Simulation summary

Crystal	Space group	System	Functional	Result
Zn5Mg2Se2Te5	R3m	-	DFT (r2SCAN)	mean atomic volume 28.1 Å³ per atom
InGa3Al3Sb7	R3m	-	DFT-PBEsol	Hill-averaged shear modulus G_H 27.88 GPa; polycrystalline Young's modulus (Hill) 70.67 GPa; C11 91.82 GPa; C12 32.20 GPa; C13 27.13 GPa; C33 99.69 GPa
Na3SF	Pm-3m	-	GW (G₀W₀@r²SCAN)	energy at which optical absorption first reaches 10 per micrometre 5.573 eV; reflectance at 589 nm 6.812 %; index of refraction at 589 nm 1.706; extinction coefficient at 589 nm 0.000; index of refraction at 193 nm 2.172; extinction coefficient at 193 nm 0.345
SiBr3At	Pmn21	-	DD-r²SCANH	theoretical band gap E_g 5.62 eV
NiPt2CoFe2	P4mm	-	DFT (r2SCAN)	unit-cell parameter a 2.678 Å; unit-cell parameter c 10.81 Å; density ρ 13.26 g/cc; average nearest-neighbor distance ⟨d_NN⟩ 2.580 Å
GeCl3	R-3	at 4 gigapascals	evGW0@r²SCAN	theoretical smallest valence-to-conduction band gap at the same k-point 6.883 eV; median of the energy distribution of optical transitions 12.20 eV
ZnGaSnSb3	Imm2	-	DFT-PBEsol	bulk modulus K 48 GPa
Fe6IrGa	R-3m	-	PBEsol+SOC	total magnetic moment per atom 1.91 Bohr magnetons per atom